Simulation summary

reaction O2* → 2 O* on Ru(0001) precovered with 2.9 tmm per nm², 1.02 nm² cell, tmm: trimethylenemethane; r²SCAN+rVV10//rev-vdW-DF2 (remark: the same calculation in rev-vdW-DF2 missed its lab check on clean surfaces' barriers; no saddle, as the path falls straight to the products; the top lies below the separated reactants or products); maximum energy along the proposed path relative to the separately adsorbed products: 3.66 eV
CHC* dissociation to C2* + H* on O/Mo(110) with 14.3 O atoms/nm², surface cell area 1.12 nm²; r²SCAN+rVV10//rev-vdW-DF2 (remark: the same calculation in rev-vdW-DF2 missed its lab check on clean surfaces' barriers; the surface itself rearranges; the layer rearranges into a higher form than its reference, and a lower one may exist; an adsorbed atom has sunk below the surface; the search may have missed a lower arrangement of the layer; no saddle, and the path may rise further); maximum energy along the proposed path relative to the separately adsorbed products: 1.76 eV